r2SCAN on r2SCAN+rVV10 geometries run on α-cristobalite SiO2(101) with 4.9 single silanols per nm², O atom (in a molecule with no bond to the surface; bonded to H and C; accepting 2 H bonds from O, donating an H bond to O) of intact adsorbed EtOH, coverage 0.61 per nm² finished: ground-state Bader charge of O = -1.21 e, final-state Bader charge of O, including the core-hole charge = -0.75 e, Bader electron gain ΔN of the adsorbate in response to core ionization (overestimates the transferred charge) = 0.13